First-principles data

Q: What does rev-vdW-DF2 give for C_Se defect in a free-standing 1T-PtSe2 monolayer?
A: The most stable charge with Fermi level in mid gap is 0.00 e.

Task: estimate the rev-vdW-DF2 result for molybdenum adatom on free-standing monolayer hexagonal BN (remark: a further charge may be stable).
Answer: most stable charge with Fermi level in mid gap 0.00 e

Task: estimate the dielectric-dependent range-separated hybrid r²SCAN result for an adatom of Al on free-standing monolayer 1T-PtS2.
Answer: most stable charge with Fermi level in mid gap 0.00 e, highest stable charge 2 e and lowest stable charge -1 e

Task: estimate the dielectric-dependent range-separated hybrid r²SCAN result for an adatom of Si on free-standing monolayer 2H-MoTe2 (remark: a charge is only barely stable).
Answer: most stable charge with Fermi level in mid gap 0.00 e, highest stable charge 2 e and lowest stable charge -1 e

Task: estimate the dielectric-dependent range-separated hybrid r²SCAN result for free-standing GaSe monolayer with Mg at the Ga site.
Answer: most stable charge with Fermi level in mid gap -1 e, highest stable charge 1 e and lowest stable charge -1 e

Q: What does DFT-HSE06 give for Cu_S point defect in suspended monolayer 2H-WS2?
A: The most stable charge with Fermi level in mid gap is 0.00 e, the highest stable charge is 1 e and the lowest stable charge is -1 e.

Task: estimate the rev-vdW-DF2 result for Au adatom on a freestanding 1T-phase HfSe2 monolayer.
Answer: most stable charge with Fermi level in mid gap 1 e

Task: estimate the r²SCAN+rVV10 result for a lone F adatom on free-standing phosphorene-like (puckered) monolayer SnS.
Answer: most stable charge with Fermi level in mid gap -1 e

Task: estimate the rev-vdW-DF2 result for Nb on W's site beside an adatom of H in free-standing monolayer 2H-WSe2.
Answer: most stable charge with Fermi level in mid gap 0.00 e

Q: What does rev-vdW-DF2 give for (CO)_Se in free-standing monolayer InSe?
A: The most stable charge with Fermi level in mid gap is 0.00 e.

Q: What does rev-vdW-DF2 give for Pd_S in free-standing monolayer penta-PdS2?
A: The most stable charge with Fermi level in mid gap is 0.00 e.

Q: What does r²SCAN+rVV10 give for K adatom on a freestanding 1T-phase HfS2 monolayer?
A: The most stable charge with Fermi level in mid gap is 1 e.

Q: What does dielectric-dependent range-separated hybrid r²SCAN give for Ge-for-S substitution in suspended single-layer GeS with puckered (phosphorene-like) structure (remark: a charge is only barely stable)?
A: The most stable charge with Fermi level in mid gap is 0.00 e, the highest stable charge is 1 e and the lowest stable charge is -2 e.

Task: estimate the DFT-HSE06 result for Al_Sn defect in a free-standing 1T-SnS2 monolayer.
Answer: most stable charge with Fermi level in mid gap -1 e, highest stable charge 1 e and lowest stable charge -1 e

Task: estimate the DFT-HSE06 result for vanadium on Mo's site in free-standing monolayer MoS2 (2H) under 2% biaxial compression.
Answer: most stable charge with Fermi level in mid gap -1 e, highest stable charge 0.00 e and lowest stable charge -1 e

Q: What does DFT-HSE06 give for Ti_Mo–H_ad complex in free-standing monolayer 2H-MoSe2?
A: The most stable charge with Fermi level in mid gap is -1 e, the highest stable charge is 0.00 e and the lowest stable charge is -1 e.

Q: What does rev-vdW-DF2 give for Pt_Pd in free-standing monolayer penta-PdSe2?
A: The most stable charge with Fermi level in mid gap is 0.00 e.

Task: estimate the r²SCAN+rVV10 result for Cr on Mo's site in free-standing monolayer MoSi2N4.
Answer: most stable charge with Fermi level in mid gap 0.00 e

Task: estimate the rev-vdW-DF2 result for free-standing SnO monolayer with F at the O site.
Answer: most stable charge with Fermi level in mid gap 1 e

Q: What does dielectric-dependent range-separated hybrid r²SCAN give for Ni adatom on a freestanding 1T-phase SnSe2 monolayer?
A: The most stable charge with Fermi level in mid gap is 1 e, the highest stable charge is 1 e and the lowest stable charge is 0.00 e.

Q: What does DFT-HSE06 give for the Ti adatom adsorbed above the outer Se atomic plane of free-standing monolayer Janus 2H-MoSSe?
A: The most stable charge with Fermi level in mid gap is 1 e, the highest stable charge is 2 e and the lowest stable charge is 0.00 e.